* Nb₂RhPt in I4/mmm, (101)-oriented surface, outermost layer a half layer of Rh, subsurface Nb: DFT (r2SCAN) surface energy 2.72 J/m2